First-principles data

missing oxygen atom with 2 added fluorine atoms near the Si(001)/Si4O5N2 interface, at a depth of 4.7 Å in amorphous Si4O5N2 from interface 1 by DFT-HSE06 (remark: one site in one model; the defect moves or rebonds away from this site; its rebonding leaves an atom further out short of a bond; its depth differs with its charge; not checked against measurements) → binding energy (positive if bound) relative to 2 free F atoms (Fermi level at the VBM of Si) 12.08 eV
O vacancy with 2 added F atoms near the amorphous ZrO2/amorphous SiO2 interface, at a depth of 1.2 Å in amorphous ZrO2 from interface 1 by DFT-r2SCAN (remark: one site in one model; the defect moves or rebonds away from this site; a lower structure may be missing; not checked against measurements) → binding energy (positive if bound) relative to 2 free F atoms (Fermi level at the VBM of amorphous ZrO2) 5.00 eV, binding energy (positive if bound) relative to 2 free F atoms (Fermi level at mid-gap of amorphous ZrO2) 8.99 eV
O vacancy with 2 added F atoms near the amorphous ZrO2/amorphous Al2O3 interface, at a depth of 0.1 Å in amorphous Al2O3 from interface 1 by DFT-r2SCAN (remark: one site in one model; the defect moves or rebonds away from this site; a lower structure may be missing; includes a wider rearrangement of the stack; its depth differs with its charge; not checked against measurements) → binding energy (positive if bound) relative to 2 free F atoms (Fermi level at the VBM of amorphous ZrO2) 4.63 eV
O-vacancy defect with 2 added F near the interface of amorphous HfO2 on amorphous SiO2, model 2, at a depth of 0.3 Å in amorphous HfO2 from interface 1 by DFT-r2SCAN (remark: one site in one model; a lower structure may be missing; not checked against measurements) → binding energy (positive if bound) relative to 2 free F atoms (Fermi level at the VBM of amorphous HfO2) 6.18 eV, binding energy (positive if bound) relative to 2 free F atoms (Fermi level at mid-gap of amorphous HfO2) 10.63 eV
an O vacancy with added 2 F near the interface of amorphous HfO2 on monolayer MoS2, 1.1 Å into the amorphous HfO2 from interface 1 by HSE06+D3(BJ) (remark: one site in one model; the defect moves or rebonds away from this site; a lower structure may be missing; not checked against measurements) → binding energy (positive if bound) relative to 2 free F atoms (Fermi level at the VBM of monolayer MoS2) 5.59 eV, binding energy (positive if bound) relative to 2 free F atoms (Fermi level at mid-gap of monolayer MoS2) 7.71 eV, binding energy (positive if bound) relative to 2 free F atoms (Fermi level at the CBM of monolayer MoS2) 9.83 eV